Computed values

1. Ta4Pd (Fmmm), (001) surface, 11.1 Å film: rev-vdW-DF2 work function φ 5.2 eV
2. In$_2$Se$_5$ (No. 1), sulfur incorporated on the selenium sublattice (site 4 of 5), site fraction 1/20: PET-OMAD-S+D3(BJ) (machine-learned potential) substitutional energy -0.2 eV
3. Ag$_2$AuVS$_4$ (No. 121), neutral vanadium on the gold site, pure-element reservoirs, 32-atom supercell: r²SCAN E$_{form}$ -1.9 eV
4. Zr$_2$CuS$_4$ (No. 141), cadmium incorporated on the copper sublattice, site fraction 1/4: r²SCAN substitutional energy 0.4 eV
5. Pd$_5$AuAs (No. 123): PBEsol density of states within about 0.4 eV of the Fermi energy 0.555 states/eV per atom
6. sodium copper trifluoride(001) (No. 62), 8.1 Å thick film: PBEsol+U (remark: doubtful: the run may have ended in a false, metastable or unconverged electronic or spin state) maximum atom-resolved spin moment 0.000 μ_B
7. La$_3$ScSn$_{12}$ (No. 123), neutral interstitial nitrogen, supercell of 32 atoms: LDA (remark: doubtful) density of states within about 0.4 eV of the Fermi energy 0.548 states/eV per atom
8. FePt$_2$Ni (No. 123), ruthenium incorporated on the platinum sublattice, site fraction 1/16: r²SCAN density of states within about 0.4 eV of the Fermi energy 0.605 states/eV per atom, spin polarization near the Fermi level -47.31 %, maximum atom-resolved spin moment 3.484 μ_B
9. PdZn$_5$ (No. 38): r²SCAN mean atomic volume 14 Å^3/atom
10. YRh$_2$Zn$_3$ (No. 191), silver incorporated on the rhodium sublattice, site fraction 1/12: WC density of states within about 0.4 eV of the Fermi energy 0.588 states/eV per atom
11. palladium ditelluride (No. 62), bromine incorporated on the tellurium sublattice (site 2 of 2), site fraction 1/16: PBEsol substitutional energy 0.3 eV
12. Ta$_4$W$_3$Mo$_4$ (No. 12): EAM (force field) mean atomic volume 16 Å^3/atom
13. Ti$_2$TaRuAl$_4$ (No. 25), neutral aluminum vacancy (site 1 of 4), supercell of 32 atoms: HSE03 density of states within about 0.4 eV of the Fermi energy 0.546 states/eV per atom
14. ordered Hf$_{0.875}$Ti$_{0.125}$C (No. 123), boron incorporated on the carbon sublattice (site 1 of 4), site fraction 1/16: r²SCAN unit cell dimension a 4.620 angstrom, c lattice constant 9.228 angstrom, ⟨d$_{NN}$⟩ (dopant site, 6-fold coordination) 2.347 angstrom, lattice volume change on a per-atom basis 0.646 %
15. LaAuZnAs$_2$ (No. 156): OFR2 density of states within about 0.2 eV of the Fermi energy 0.058 states/eV per atom
16. FePt$_2$Ni$_2$(11-20) (No. 160), 9.3 Å thick film: r²SCAN work function φ 4.6 eV